Simulation summary

Q: What does rev-vdW-DF2 give for the surface reaction HCOOH_ads → COOH_ads + H_ads on Mo(110) with 1.7 × 10¹⁴ cm⁻² of preadsorbed C6H6 (1.75 nm² surface supercell) (remark: the barrier may be too high, as the path starts above the reactants' lowest state)?
A: The breaking C-H bond distance at the TS is 1.42 Å, the absolute value of the transition-state imaginary frequency, frozen slab is 528 cm-1, the net Bader charge of the adsorbate at the transition state is -1.03 e and the ZPVE correction to the forward barrier height is -0.14 eV.

Task: estimate the rev-vdW-DF2 result for the surface reaction CH3CHCH2_ads → CH2CHCH2_ads + H_ads on Ir(211) with 7.3 × 10¹⁴ cm⁻² of preadsorbed CO (1.09 nm² surface supercell) (remark: the layer has a lower arrangement that the search missed; the barrier may be too high, as the path starts above the reactants' lowest state; the layer rearranges into a higher form than its reference, and a lower one may exist).
Answer: breaking C-H bond distance at the TS 1.39 Å, absolute value of the transition-state imaginary frequency, frozen slab 518 cm-1, net Bader charge of the adsorbate at the transition state 0.07 e and ZPVE correction to the forward barrier height -0.11 eV